Computed values

| Formula | Space group | Functional | Result | lab value |
|---|---|---|---|---|
| AuCu3-type ThSn3 | - | r2SCAN | mean linear thermal expansion coefficient at room temperature within the full quasi-harmonic approximation (r2SCAN) 19.7 ×10⁻⁶ K⁻¹; proportion of the positive part of the thermal expansion coefficient α at room temperature cancelled by phonons with Grüneisen parameter γ < 0, from the r2SCAN functional 0.0 %; classical-limit thermal pressure coefficient (r2SCAN) 3.71 MPa/K | - |
| Ba3Ho4O9 | R-3c | r2SCAN | mean linear thermal expansion coefficient at room temperature within the full quasi-harmonic approximation (r2SCAN) 9.2 ×10⁻⁶ K⁻¹; proportion of the positive part of the thermal expansion coefficient α at room temperature cancelled by phonons with Grüneisen parameter γ < 0, from the r2SCAN functional 3 % | - |
| rock-salt ZrC | Fm-3m | r²SCAN, fully quasi-harmonic | mean linear thermal expansion coefficient at room temperature within the full quasi-harmonic approximation (r2SCAN) 6.0 ×10⁻⁶ K⁻¹ | linear thermal expansion coefficient = 6.73 10⁻⁶/K (B1) |
| Na2AuAs | Cmcm | r²SCAN, fully quasi-harmonic | mean linear thermal expansion coefficient at room temperature within the full quasi-harmonic approximation (r2SCAN) 36.5 ×10⁻⁶ K⁻¹ | - |
| Li2Tm2Zn15 | R-3m | r2SCAN | mean linear thermal expansion coefficient at room temperature within the full quasi-harmonic approximation (r2SCAN) 20.9 ×10⁻⁶ K⁻¹; proportion of the positive part of the thermal expansion coefficient α at room temperature cancelled by phonons with Grüneisen parameter γ < 0, from the r2SCAN functional 0.0 %; product of the modulus of elasticity E and the squared mean coefficient of linear thermal expansion at room temperature from r²SCAN 44.0 J/(m³ K²) | - |
| ErGa2 | P6/mmm | r2SCAN | mean linear thermal expansion coefficient at room temperature within the full quasi-harmonic approximation (r2SCAN) 13.9 ×10⁻⁶ K⁻¹; proportion of the positive part of the thermal expansion coefficient α at room temperature cancelled by phonons with Grüneisen parameter γ < 0, from the r2SCAN functional 0.0 %; r2SCAN adiabatic barocaloric coefficient dT/dp at room temperature 5.9 K/GPa | - |
| L12 TiPt3 | Pm-3m | r2SCAN | mean linear thermal expansion coefficient at room temperature within the full quasi-harmonic approximation (r2SCAN) 10.0 ×10⁻⁶ K⁻¹; degree of cancellation of the positive CTE contribution by negative thermal expansion (NTE) modes at room temperature, calculated with r2SCAN 0.0 % | - |